First-principles data

a free-standing (-111) film of 5 cation layers cut from monoclinic (P21/c) HfO2, with 2 H2O taken up on each face per 44 Å² cell
functional: r2SCAN+rVV10
remark: not checked against measurements
mean bond length of OH bound to 2 cations (at the surface): 2.19 Å
mean Bader charge of OH bound to 2 cations (at the surface): -0.69 e
mean bond length of H2O bound to 1 cation (at the surface): 2.27 Å
mean Bader charge of H2O bound to 1 cation (at the surface): 0.02 e

free-standing (001) slab of polar orthorhombic (Pca21) ZrO2 with 6 cation layers, polar c axis, 1×2 supercell, 3 OH⁻ adsorbed on the positive surface and as many H⁺ on the negative surface per 53 Å² cell
functional: r2SCAN+rVV10
remark: not checked against measurements
mean bond length of OH bound to 2 cations (at the polarization's positive face): 2.21 Å
mean Bader charge of OH bound to 2 cations (at the polarization's positive face): -0.69 e

a free-standing (111) film of 6 cation layers cut from polar orthorhombic (Pca21) Hf0.5Zr0.5O2, polar axis c, Hf and Zr in alternate planes, with 1 × (OH⁻ added on the positive face and H⁺ added on the negative face) per 45 Å² cell
functional: r2SCAN+rVV10
remark: not checked against measurements
mean bond length of OH bound to 2 cations (at the polarization's positive face): 2.27 Å
mean Bader charge of OH bound to 2 cations (at the polarization's positive face): -0.69 e